Computed values

- In3Ga2P2As3 [Cm], (010) surface, 8.2 Å film: DFT-PBEsol VBM depth below vacuum 5.05 eV
- (100)-oriented Au5BiS4 surface [P-1, #2], thickness t = 12.1 Å: hybrid DFT (HSE06) (remark: doubtful: this k-mesh is coarse for a metal) VBM depth below vacuum 5.59 eV
- W2Se3Te [Pm, #6], nanosheet, 1-layer: r²SCAN+D3(BJ) (remark: doubtful) VBM depth below vacuum 5.25 eV
- (010)-oriented BaCaSn surface [Pnma, #62], thickness t = 7.9 Å: hybrid DFT (HSE06) VBM depth below vacuum 3.26 eV